| crystal | case | functional | remark | result |
|---|---|---|---|---|
| bare β-Si3N4(0001) | surface Si atom (bonded to 3 N and H; 0.4 Å below the adsorbate-free surface's top heavy atom; one of 3 alike) beside intact adsorbed trisilylamine, coverage 0.67 per nm² | PBEsol ΔSCF on r²SCAN+rVV10 geometries | its lab check passed, but had no case like this; the surface is metastable, as it has a lower form; at best metastable, as a reacted form is lower | core-level Si 2p3/2 binding energy (from the vacuum level of the adsorbate-free surface, calibrated to one measured line) 106.86 eV; core-level Si 2p3/2 binding-energy shift (relative to the substrate's own line) 0.13 eV |
| Si0.5Ge0.5(100), with OH on each dimer's Si and H on its Ge, on alternate sides of the row | surface Si atom (bonded to O, Si and Ge, and to O of the adsorbate; 1.3 Å below the adsorbate-free surface's top heavy atom) beside reacted N2O (split into N2 (with no bond to the surface) and O (on Si)), coverage 0.82 per nm² | PBEsol ΔSCF on r²SCAN+rVV10 geometries | one random arrangement of the alloy; other products may be lower | core-level Si 2p3/2 binding energy (from the vacuum level of the adsorbate-free surface, calibrated to one measured line) 105.23 eV; core-level Si 2p3/2 binding-energy shift (relative to the substrate's own line) 1.46 eV |
| Si(111), with one CH3 on each top Si atom | surface Si atom (bonded to 3 Si, and to F of the adsorbate; 2.0 Å below the adsorbate-free surface's top heavy atom) beside reacted ClF3 (split into ClF (with no bond to the surface), CH3F (with CH3 from the slab, with no bond to the surface) and F (on Si)), coverage 0.87 per nm² | HSE06 ΔSCF on r²SCAN+rVV10 geometries | other products may be lower | core-level Si 2p3/2 binding energy (from the vacuum level of the adsorbate-free surface, calibrated to one measured line) 104.35 eV; core-level Si 2p3/2 binding-energy shift (relative to the substrate's own line) 1.20 eV |
| hydroxyl-covered monoclinic HfO₂(1̄11) with OH densities of 2.3 nm⁻² (terminal) and 2.3 nm⁻² (bridging) | Si atom (bonded to F and 3 C) of intact adsorbed SiMe3F, surface coverage 0.76 nm⁻² | PBEsol ΔSCF on r²SCAN+rVV10 geometries | its lab check passed, but had no case like this; at best metastable, as a reacted form is lower | core-level Si 2p3/2 binding energy (from the vacuum level of the adsorbate-free surface, calibrated to one measured line) 106.99 eV |